At the r²SCAN level, a (001) film of RhCo (about 8 Å thick ({10-11} on the underlying hexagonal axes), with Ni for the outermost Co) shows a net moment of 1.15 μB per atom.